Simulation summary

orthorhombic silicon carbodiimide nitride (Aea2), Co atom occupying a C lattice site; hybrid DFT (HSE06); distance from the Co atom to its nearest neighbour, N (charge -2) 1.70 Å; displacement of the Co atom from the lattice site (charge -2) 0.61 Å; distance from the Co atom to its nearest neighbour, N (charge -3) 1.73 Å; displacement of the Co atom from the lattice site (charge -3) 1.19 Å